First-principles data

PBEsol on HSE06 geometries run on InGaZnO4 (space group P2/m), interstitial N, Ga and Zn ordered in rows, charge 0, spin 1/2, about Cs symmetry, nucleus: O with 1 N at 1.34 Å and 2 In at 2.15 Å, 1.34 Å from the atom with the most spin finished: isotropic ¹⁷O HFCC = -8.26 MHz, anisotropic part b of the ¹⁷O hyperfine interaction (A∥ = a_iso + 2b) = -35.4 MHz, ∫(ρ↑ − ρ↓) dV over the atom's Voronoi cell = 0.201 electrons
rev-vdW-DF2 run on SiH3Cl* → SiH3* + Cl* on NiSi(111), Ni/Si termination, 1.9 OCH(CH3)CH2NMe2 per nm² precoverage, 1.54 nm² cell, dmap: 1-dimethylamino-2-propoxide (remark: this method missed its lab check on clean surfaces' barriers; the layer has a lower arrangement that the search missed; the barrier may be too low, as DFT didn't follow the whole path) finished: forward activation barrier from the adsorbed reactant = 0.14 eV, reverse reaction barrier with respect to separately adsorbed products = 1.17 eV, apparent activation barrier, referenced to the gas-phase reactant = -0.52 eV
TASK run on substitutional N on an O site near the amorphous HfO2/amorphous In3GaZn2O8 interface, 2.6 Å into the amorphous In3GaZn2O8 from interface 1, at a site bonded to 3 In + 1 Zn (remark: one site in one model; the glass itself may hold the carrier; includes a wider rearrangement of the stack; not converged with the cell's size; its depth differs with its charge; the same calculation in HSE06 missed its lab check) finished: trap energy ET − EV for the +5/+4 transition, with respect to the a-In3GaZn2O8 valence band = 0.75 eV, trap energy ET − EV for the +4/-1 transition, with respect to the a-In3GaZn2O8 valence band = 0.78 eV
r2SCAN on r2SCAN+rVV10 geometries run on β-Si3N4 (0001) surface without adsorbates, C atom (in C6H17N2Si; bonded to 3 H and N; C-N 1.49 Å) of reacted SiMe2(NMe2)2 (split into C6H17N2Si (on N and Si) and H (on N)), coverage 0.67 per nm² (remark: the surface is metastable, as it has a lower form; other products may be lower) finished: ground-state partial charge on C from Bader analysis = 0.21 e, Bader charge on core-ionised C, counting the hole's positive charge = -0.80 e, increase in the adsorbate's Bader electron population with the core hole (an overestimate of the charge transfer) = 0.18